Compound	System	Theory	Remark	Isotropic ²⁹Si hyperfine coupling a [MHz]	Axial ²⁹Si hyperfine coupling b (A∥ = a + 2b) [MHz]
Si	Y interstitial (Y_i), charge +2, spin 1/2, about C3v symmetry, nucleus: Si with 4 Si at 2.35 to 2.36 Å, 6.11 Å from the atom with the most spin, mean of 6 alike	DD-PBE0 on HSE06 geometries	the isotropic part lacks core polarization	-8.57	-0.43